compound & system & theory & remark & result \\
\hline
gas-phase reaction AlF3 + H2S → AlF2(SH) + HF & - & transition-state theory on PBE0-D3(BJ) & not checked against measurements; the saddle lies below the separated products; the barrier from the reactants' complex may be much higher & lg(k′/s⁻¹) at 200 °C and 100 Pa coreactant partial pressure, pseudo-first-order 1.3; lg(k′/s⁻¹) at 300 °C and 100 Pa coreactant partial pressure, pseudo-first-order 2.3; lg(k′/s⁻¹) at 400 °C and 100 Pa coreactant partial pressure, pseudo-first-order 3.1 \\
missing O atom near the interface of SiO2 with 4H-SiC(1-100) & distance to interface 2 = 5.5 Å, in a-SiO2, Si coordination number 2 & HSE06 hybrid DFT & one site in one model; a metastable level; this method missed its lab check & fixed-geometry +2 → +1 level above the valence-band edge of 4H-SiC 3.01 eV; reorganisation energy released in charge state +1 after vertical charge transition from +2 1.91 eV; mass-weighted atomic displacement on charge capture or emission, ΔQ (+2/+1) 2.6 amu^½ Å \\